Formula & Space group & Case & Theory & Remark & Result \\
\hline
Au2ScZr & P4mm & - & r²SCAN & doubtful: the cell and its end members may not have kept one structure & energy of mixing ΔE_mix (reference states: ZrAu and ScAu, both in space group P4/nmm) 50.60 meV atom⁻¹ \\
Sn2VTa & I4mm & under 3 GPa & r²SCAN & - & frequency of the lowest Γ-point optical mode (negative values denote imaginary frequencies) 69.24 cm-1 \\
Na4AuCl3 & Pm-3m & - & GGA-PBEsol & - & modulus of rigidity (Hill average) 12.72 GPa; Young's modulus (Voigt–Reuss–Hill average) 32.38 GPa; second-order elastic constant C11 51.88 GPa; second-order elastic constant C12 9.66 GPa; second-order elastic constant C44 8.95 GPa \\
FeLu2KSe6 & R-3 & - & r²SCAN & without LO-TO splitting & maximum zone-center phonon frequency (no LO-TO splitting) 197 cm-1 \\
VCu2 & Cmcm & - & GGA-PBEsol & - & theoretical Eg 0.00 eV \\
RhAgTl2H6 & P-3m1 & - & r²SCAN & - & formation energy per atom 0.05 eV per atom \\
ScCu2CrN & P4/mmm & - & GGA-PBEsol & - & formation energy per atom 0.08 eV per atom \\
SnAl2ZnO6 & R3 & - & GGA-PBEsol & - & static relative permittivity 13.1 \\
K2MgGeSe4 & I-42m & - & r2SCAN+rVV10 & - & V/N 26.4 Å3/atom \\
AlGa2Cu3 & P4/mmm & in the unit cell of Ni3Ga2Al & SCAN & - & theoretical Eg 0.00 eV \\
AgScSSe & Cm & - & optPBE-vdW & - & formation energy per atom -1.24 eV per atom \\
Ti2CO & R3m & - & GGA-PBEsol & without LO-TO splitting & maximum zone-center phonon frequency (no LO-TO splitting) 714 cm-1 \\
La6As3P & Cm & +0.5% uniaxial strain along [100] & HISS & - & theoretical Eg 0.00 eV \\
Sr2KO6I & R-3 & -1.5% equibiaxial strain in (11-20) & r²SCAN & - & static relative permittivity 9.8 \\
Y2SiMoO8 & I-4 & (001) biaxial strain, ε∥ = +2.4%, ε⊥ = 0 & r²SCAN & without LO-TO splitting & maximum zone-center phonon frequency (no LO-TO splitting) 872 cm-1 \\
Zn2K2AsSb & P-6m2 & - & WC & - & V/N 28.4 Å3/atom \\